Calculations on the complex formed by a Ge-for-Al substitution and a F-for-O substitution in α-Al2O3 (charge -1, spin 1/2, about C1 symmetry, nucleus: F with 3 Al at 1.80 to 2.02 Å, part of the defect, 2.24 Å from the atom with the most spin) with PBEsol on HSE06 geometries (remark: this charge is never the stable one; in a test radical the isotropic part was over 25% off the all-electron value) yield a Fermi contact hyperfine constant for ¹⁹F of -53.3 MHz and an axial component b of the fluorine-19 hyperfine interaction (A∥ = a_iso + 2b) of 22.9 MHz.
With PBEsol on HSE06 geometries, we obtain for the complex formed by a Sc-for-Si substitution and a F-for-C substitution in 4H-SiC (4H polytype, charge +1, spin 1/2, on the hexagonal site of C and the quasi-cubic site of Si, about Cs symmetry, nucleus: F with 2 Si at 1.88 to 1.89 Å and 1 Sc at 2.12 Å, part of the defect, 2.66 Å from the atom with the most spin) (remark: in a test radical the isotropic part was over 25% off the all-electron value) a Fermi contact hyperfine constant for ¹⁹F of 838 MHz and an axial component b of the fluorine-19 hyperfine interaction (A∥ = a_iso + 2b) of 76.4 MHz.
Calculations on the complex formed by a Ti-for-Mg substitution and a F-for-O substitution in MgO (Fm-3m) (charge +1, spin 1, about C4v symmetry, nucleus: F with 5 Mg at 2.10 to 2.22 Å and 1 Ti at 2.24 Å, part of the defect, 2.24 Å from the atom with the most spin) with DD-PBE0 on HSE06 geometries yield a Fermi contact hyperfine constant for ¹⁹F of 2.71 MHz, an axial component b of the fluorine-19 hyperfine interaction (A∥ = a_iso + 2b) of -8.82 MHz and an integrated spin magnetization in the atom's Voronoi volume of 0.052 electrons.
With PBEsol on HSE06 geometries, we obtain for the complex formed by Si on the Hf site and a F-for-O substitution in zircon-type HfSiO4 (charge +2, spin 1/2, about C1 symmetry, nucleus: F with 1 Si at 1.64 Å and 1 Hf at 2.47 Å, part of the defect, 2.82 Å from the atom with the most spin) (remark: in a test radical the isotropic part was over 25% off the all-electron value) a Fermi contact hyperfine constant for ¹⁹F of -7.88 MHz and an axial component b of the fluorine-19 hyperfine interaction (A∥ = a_iso + 2b) of 1.69 MHz.
With DD-PBE0 on HSE06 geometries, we obtain for the complex formed by a Zn-for-In substitution and a F-for-O substitution in c-In2O3 (charge +1, spin 1/2, on the In site with 6 O at a mean 2.19 Å, about C1 symmetry, nucleus: F with 3 In at 2.18 to 2.35 Å, part of the defect, 3.65 Å from the atom with the most spin) a Fermi contact hyperfine constant for ¹⁹F of -5.87 MHz, an axial component b of the fluorine-19 hyperfine interaction (A∥ = a_iso + 2b) of -0.34 MHz and an integrated spin magnetization in the atom's Voronoi volume of -0.002 electrons.
With hybrid DFT (HSE06), we obtain for the complex formed by F at an interstitial site and a Ti-for-Hf substitution in monoclinic HfO2 (P2_1/c) (charge -2, spin 1/2, about C1 symmetry, nucleus: F with 3 Hf at 2.19 to 2.37 Å and 5 O at 2.28 to 2.52 Å, part of the defect, 3.25 Å from the atom with the most spin) (remark: in a test radical the isotropic part was over 25% off the all-electron value) a Fermi contact hyperfine constant for ¹⁹F of -1.17 MHz and an axial component b of the fluorine-19 hyperfine interaction (A∥ = a_iso + 2b) of 3.08 MHz.
With DD-PBE0 on HSE06 geometries, we obtain for F on O's site next to Sc on Hf's site in HfZrO4 (Pc) (polar orthorhombic phase, Hf and Zr in alternate (001) planes, charge -1, spin 1/2, on the O site with 2 Hf and 1 Zr at a mean 2.11 Å, about C1 symmetry, nucleus: F with 1 Sc at 2.13 Å, 1 Hf at 2.24 Å and 1 Zr at 2.34 Å, part of the defect, 2.34 Å from the atom with the most spin) a Fermi contact hyperfine constant for ¹⁹F of 32.8 MHz, an axial component b of the fluorine-19 hyperfine interaction (A∥ = a_iso + 2b) of 4.85 MHz and an integrated spin magnetization in the atom's Voronoi volume of 0.011 electrons.
Calculations on B on Ga's site next to interstitial F in wurtzite GaN (P63mc) (charge 0, spin 1/2, about Cs symmetry, nucleus: F with 1 B at 1.38 Å, part of the defect, 2.0 Å from the atom with the most spin) with hybrid DFT (HSE06) (remark: in a test radical the isotropic part was over 25% off the all-electron value) yield a Fermi contact hyperfine constant for ¹⁹F of 990 MHz and an axial component b of the fluorine-19 hyperfine interaction (A∥ = a_iso + 2b) of 103 MHz.